First-principles data

formula, system, theory, remark, lattice constant a [Å], lattice constant c [Å]
wurtzite Al0.67Sc0.33N with O on 6.25% of the anion sites and compensating vacancies on 2.08% of the cation sites, "stress-free, one quasi-random Al31Sc16N45O3 cell", DFT-PBEsol, not checked against measurements, 3.269, 4.980